compound & symmetry & functional & magnetization [T] \\
\hline
C30H28CuN8O6S2 & P-1 & r2SCAN+rVV10 & 0.015 \\
Ba3Sc2NpO9 & P-3m1 & r2SCAN+U & 0.052 \\